DFT results

formula  space group  case  theory  remark  result
ordered ScGa<sub>0.5</sub>Al<sub>0.5</sub>O<sub>3</sub>  R3, rhombohedral  neutral O vacancy defect (site 2 of 2), supercell of 40 atoms  r2SCAN  -  mean radial displacement of the defect's first coordination shell (positive outward) -0.064 angstrom; maximum host-atom displacement 0.543 angstrom
Ti2PbBiO6  R3  sheet, 2 layers  rVV10  doubtful  workfunction 2.95 eV
LiCo<sub>2</sub>GaO<sub>4</sub>  C2/m, monoclinic  (010) slab, slab thickness = 5.7 Å  PBEsol  -  average nearest-neighbor distance 1.884 angstrom; vertical distance between the film's topmost and bottommost nuclei 6.207 angstrom; shortest nearest-neighbor distance 1.785 angstrom
ordered Zr<sub>0.5</sub>Ti<sub>0.5</sub>GeO<sub>4</sub>  Immm, orthorhombic  neutral Zr vacancy defect, supercell of 48 atoms  r2SCAN  -  net magnetic moment of the simulation cell (spin only) 3.918 μB; largest on-site spin moment 0.780 μB
CoMnCTe  Pmn21  (100) surface, 7.4 Å film  PBEsol  -  workfunction 4.41 eV
Pb<sub>6</sub>TeSe<sub>2</sub>S<sub>3</sub>  C2/m, monoclinic  -  LDA  doubtful: the gap is so narrow that the bands may be inverted  CBM effective mass 0.12 m0
SrAl<sub>2</sub>Si<sub>2</sub>  P-3m1, trigonal  In-for-Si substitution, site fraction 1/12  PBEsol+D3(BJ)  doubtful: it includes the strain energy of another functional's geometry  ΔE<sub>sub</sub> 1.12 eV
VWMoSi<sub>6</sub>  Fmm2, orthorhombic  neutral W on the Si site (next to 3 Mo, 5 Si, 1 V and 1 W), supercell of 27 atoms  PBE  -  mean radial displacement of the defect's first coordination shell (positive outward) 0.025 angstrom; maximum host-atom displacement 0.189 angstrom